First-principles data

Bi2InSbTe6 (Cm) by DFT (LDA) (remark: doubtful: the gap is so narrow that the bands may be inverted) → CBM effective mass 0.18 m0
orthorhombic lanthanum indium oxide, (001)-oriented surface, 11.5-Å-thick slab by DFT-PBE → surface formation energy 1.01 J m⁻²
NbSe2 (R-3m), sheet, 1 layer by optB88-vdW → mean density of states in a window of roughly ±0.2 eV centred on EF 0.720 states/eV per atom
PtNiGe2 (Pmn2_1) by DFT-PBE → mean density of states in a window of roughly ±0.4 eV centred on EF 0.318 states/eV per atom